First-principles data

[HSE06] CuRu4Zr5 [P4/mmm], (110) face, thickness t = 4.6 Å (remark: doubtful: it includes the strain energy of another functional's geometry): surface energy γ = 2.0 J m-2
[vdW-DF3-opt1] TaSi2C3 [Cmc21], (110) face, thickness t = 14.7 Å (remark: doubtful: it includes the strain energy of another functional's geometry): surface energy γ = 2.6 J m-2
[OFR2] ScHfN2 [P4/mmm], (110) surface, 11.2 Å film (remark: doubtful: it includes the strain energy of another functional's geometry): surface energy γ = 1.7 J m-2
[r2SCAN] Pd8Fe2Sb [C2/m], (100) face, thickness t = 20.0 Å: surface energy γ = 1.8 J m-2
[HSE06] Ni4YbP2 [P42/mnm], (001) face, thickness t = 5.3 Å (remark: doubtful: it includes the strain energy of another functional's geometry): surface energy γ = 1.7 J m-2
[r²SCAN+rVV10] Zr2Co2Al [P4/mbm], (100) surface, 13.7 Å film: surface energy γ = 2.4 J m-2
[r²SCAN+D3(BJ)] Al3PAsSb [C2221], (100) face, thickness t = 8.7 Å (remark: doubtful: it includes the strain energy of another functional's geometry): surface energy γ = 1.4 J m-2
[PET-OMat-S (machine-learned potential)] Ni6Pt5Mn [Cmmm], (010) face, thickness t = 5.6 Å: surface energy γ = 2.0 J m-2